Compound  Space group  System  Theory  Atomic volume [Å³/atom]
ordered Na$_{0.4}$Li$_{0.6}$F  I4/mmm  under biaxial strain of +3% in the (001) plane  PBEsol  10.6
Mn$_4$Nd$_3$LaO$_{12}$  Pm  -  PBE+U  12.5